DFT-r2SCAN predicts that Sn$_{2}$GaLa$_{3}$ (space group Pnma) has an average QTAIM atomic volume of La of 27.4 Å3, an average QTAIM atomic volume of Ga of 26.0 Å3 and an average QTAIM atomic volume of Sn of 39.2 Å3.
r2SCAN+rVV10 gives Gd$_{2}$BaS$_{4}$ (space group Pnma) an average QTAIM atomic volume of Ba of 25.8 Å3, an average QTAIM atomic volume of Gd of 16.8 Å3 and an average QTAIM atomic volume of S of 30.6 Å3.
DFT-r2SCAN predicts that Cu$_{2}$BaGeSeS$_{3}$ (space group P1) has an average QTAIM atomic volume of Ba of 27.4 Å3, an average QTAIM atomic volume of Cu of 16.7 Å3, an average QTAIM atomic volume of Ge of 13.3 Å3, an average QTAIM atomic volume of Se of 31.3 Å3 and an average QTAIM atomic volume of S of 28.1 Å3.
DFT-r2SCAN predicts that FePtAl2 (space group P4/mmm) has an average QTAIM atomic volume of Fe of 15.4 Å3, an average QTAIM atomic volume of Pt of 26.4 Å3 and an average QTAIM atomic volume of Al of 6.2 Å3.
DFT-r2SCAN predicts that SnMgSc (space group Pnma) has an average QTAIM atomic volume of Sc of 14.3 Å3, an average QTAIM atomic volume of Mg of 7.4 Å3 and an average QTAIM atomic volume of Sn of 46.9 Å3.
r2SCAN+U gives MnRhTaO6 (space group P42nm) an average QTAIM atomic volume of Mn of 6.7 Å3, an average QTAIM atomic volume of Rh of 11.5 Å3, an average QTAIM atomic volume of Ta of 9.0 Å3 and an average QTAIM atomic volume of O of 11.3 Å3.
DFT-r2SCAN predicts that GaCuYLa (space group F$\bar{4}$3m) has an average QTAIM atomic volume of La of 23.6 Å3, an average QTAIM atomic volume of Y of 17.9 Å3, an average QTAIM atomic volume of Cu of 24.6 Å3 and an average QTAIM atomic volume of Ga of 30.1 Å3.
DFT-r2SCAN gives ZnBi$_{2}$F$_{8}$ (space group C2/m) an average QTAIM atomic volume of Bi of 16.6 Å3, an average QTAIM atomic volume of Zn of 8.5 Å3 and an average QTAIM atomic volume of F of 14.6 Å3.
DFT-r2SCAN predicts that Ga$_{2}$RuNi$_{9}$ (space group P4/mmm) has an average QTAIM atomic volume of Ni of 11.0 Å3, an average QTAIM atomic volume of Ru of 14.0 Å3 and an average QTAIM atomic volume of Ga of 11.1 Å3.
DFT-r2SCAN predicts that IrScSb (space group F$\bar{4}$3m) has an average QTAIM atomic volume of Sc of 11.0 Å3, an average QTAIM atomic volume of Ir of 26.5 Å3 and an average QTAIM atomic volume of Sb of 25.3 Å3.
r2SCAN+rVV10 gives TlCsHI$_{3}$ (space group Cmcm) an average QTAIM atomic volume of Cs of 41.1 Å3, an average QTAIM atomic volume of Tl of 34.9 Å3, an average QTAIM atomic volume of H of 5.6 Å3 and an average QTAIM atomic volume of I of 56.8 Å3.
DFT-r2SCAN predicts that Ni$_{11}$Hf$_{9}$ (space group I4/m) has an average QTAIM atomic volume of Hf of 13.7 Å3 and an average QTAIM atomic volume of Ni of 16.7 Å3.